Calculated properties

r²SCAN+rVV10 predicts that a surface N atom (bonded to 2 H and 2 Si; donating 2 H bonds to O; 1.3 Å below the adsorbate-free surface's top heavy atom) beside intact adsorbed BCl3 on (0001) face of beta-Si₃N₄ bearing 6.0 OH and 6.0 NH species per square nanometre (adsorption density 0.67 nm⁻²) (remark: the surface is metastable, as it has a lower form; a bond of the surface opens) has a bond length N-H of 1.04 Å, a shortest bond length N-Si of 1.81 Å, a longest bond length N-Si of 1.84 Å and a shortest hydrogen-bond length from H to its acceptor (donated to O) of 1.74 Å.